First-principles data

* Mn2PtReF12 in R-3: r2SCAN+U largest atomic moment 4.22 μB, magnetisation 0.00 T